Calculated properties

Aniline adsorbed on dried non-crystalline SiO2 featuring exposed, strained Si sites and free OH groups at an areal density of 1.4 nm⁻² (lateral cell area: 1.45 nm²) was studied in transition-state theory on HSE06-D3(BJ)//r2SCAN+rVV10 (remark: not checked against measurements; one patch of a glass that a learned potential made; the slab has a lower form), where its Arrhenius desorption activation energy of the intact molecule at 250 °C equals 1.71 eV, its log10 of the first-order rate constant for molecular desorption in s⁻¹ at 150 °C equals -1.9, its log10 of the first-order rate constant for molecular desorption in s⁻¹ at 250 °C equals 2.0, its log10 of the first-order rate constant for molecular desorption in s⁻¹ at 350 °C equals 4.6 and its log10 of the first-order rate constant for molecular desorption in s⁻¹ at 450 °C equals 6.5.
Hexafluoroacetylacetone (enol) adsorbed on amorphous Si3N4 with 4.3 NH2 and 4.3 NH per 100 Å² of surface (lateral cell area: 1.16 nm²) was studied in transition-state theory on ωB97M-V//r2SCAN+rVV10 (remark: not checked against measurements; one patch of a glass that a learned potential made; the slab has a lower form), where its Arrhenius desorption activation energy of the intact molecule at 250 °C equals 0.76 eV, its log10 of the first-order rate constant for molecular desorption in s⁻¹ at 150 °C equals 9.0, its log10 of the first-order rate constant for molecular desorption in s⁻¹ at 250 °C equals 10.7, its log10 of the first-order rate constant for molecular desorption in s⁻¹ at 350 °C equals 11.9 and its log10 of the first-order rate constant for molecular desorption in s⁻¹ at 450 °C equals 12.7.